Simulation summary

According to r²SCAN molecular dynamics, one impact of a neutral 14.3 eV Xe atom on bare Pt(111) slab (θi = 45° from the normal, impact parameters b1 = 1.72 Å and b2 = 1.99 Å (both top-layer Pt), Ts = 0 K) (remark: not checked against measurements; one trajectory, not a mean) has an exit energy of the reflected Xe of 8.90 eV, an E_f/Ei of the scattered Xe of 62.2 %, an off-normal exit angle of the reflected Xe projectile of 55 ° and a scattering angle of reflected Xe relative to the incident direction of 82 °.